Simulation summary

Ag₂CdSiTe₄ [I-42m, no. 121], temperature: 300, bands: hse06, carriers: holes, doping: 19 by AMSET without the carriers' screening of phonons (r2SCAN's bands fitted to HSE06's, with spin-orbit coupling) → AMSET-predicted Seebeck coefficient α at n_h = 10¹⁹ cm⁻³ and T = 300 K 220 μV/K, p-type PF_max (AMSET, 300 K) 9.2 μW/(cm K²), p-type PF_max (AMSET, best axis, 300 K) 9.7 μW/(cm K²), best-to-worst-axis S²σ ratio at 300 K from AMSET, at the hole concentration that maximises the best-axis S²σ 1.1, dimensionless figure of merit at 300 K, optimized over hole concentration, for an assumed phonon thermal conductivity 0.19
Ag₃GaAl₄ [R-3m, no. 166] by r2SCAN → ΔH_f 0.02 eV per atom
YSiF [P4/nmm, no. 129] by r2SCAN → theoretical density 4.22 g/cm^3, decomposition energy (negative if stable) 313 meV atom⁻¹, atomization energy per atom 5.32 eV per atom, density of states at the Fermi level 0.43 per eV per atom
yttrium orthoniobate [P2/c, no. 13] by r2SCAN, of the electrons alone, at long wavelengths → n_max − n_min 0.078, refractive index n 2.133
Ba₈Sr₂Mg₂Al₂OsTa₂W₃O₃₀ [Immm, no. 71] by r2SCAN+U → theoretical density 7.62 g/cm^3, decomposition energy (negative if stable) 67 meV atom⁻¹
IrAlSi6 [R-3m], (01-18) surface by r2SCAN → vacuum work function 4.79 eV
ZnSc8Ti9N18 [R-3m] by r2SCAN → ΔH_f -1.93 eV per atom
lithium bromide [P6₃/mmc, no. 194] by r2SCAN → theoretical density 3.51 g/cm^3, decomposition energy (negative if stable) 17 meV atom⁻¹, atomization energy per atom 3.18 eV per atom; vs lab value: LiBr (Fm-3m): density = 3464 kg/m³, or 3.464 g/cm³ (298 K), cohesive energy = 3.25 eV per atom (from formation heats)
Zr2MoTc3 [Cmcm] by r2SCAN → modulus of elasticity in shear 41.8 GPa, Young modulus 118 GPa
Sc2Se3 [Fddd], temperature: 900, bands: hse06, carriers: electrons, doping: 19 by AMSET without the carriers' screening of phonons (r2SCAN's bands fitted to HSE06's, with spin-orbit coupling) → Seebeck coefficient calculated with AMSET at 900 K and an electron concentration of 10¹⁹ cm⁻³ -447 μV/K, peak n-type thermoelectric power factor S²σ at 900 K from AMSET 14.3 μW/(cm K²), AMSET power factor at 900 K and optimal electron doping along the most favourable axis 17.3 μW/(cm K²), thermoelectric power factor (PF) anisotropy ratio, best/worst axis, with electron doping optimised for the best axis (AMSET, T = 900 K) 1.4, peak n-type ZT at 900 K with an assumed lattice thermal conductivity 0.82
Fe5Co6Al [Immm] by PBEsol → average transport spin polarization P (phonon scattering only) 93 %, highest spin polarisation of the phonon-limited conductivity along any direction 95 %, magnitude of the mean spin polarization P of the phonon-limited conductivity 93 %, electrical resistivity due to phonon scattering at 300 K along the least resistive direction 3.27 μΩ cm
K₄OBr₂ [I4/mmm, no. 139] by DD-r2SCANH with spin-orbit coupling → calculated bandgap 4.15 eV